First-principles data

Task: estimate the LDA result for an atomically thin sheet of InSbSiTe₄ (remark: doubtful).
Answer: conduction band minimum below the vacuum level 4.58 eV

Task: estimate the EV93 result for an atomically thin sheet of NpI₃.
Answer: conduction band minimum below the vacuum level 3.88 eV

Task: estimate the MS2 result for an atomically thin sheet of Ga₄TeSeS₂ (+0.75% uniaxial strain along a shortest lattice vector) (remark: doubtful).
Answer: conduction band minimum below the vacuum level 3.91 eV

Task: estimate the HSE06 result for an atomically thin sheet of Sn₂SeTe (+1% biaxial strain in its plane).
Answer: conduction band minimum below the vacuum level 3.26 eV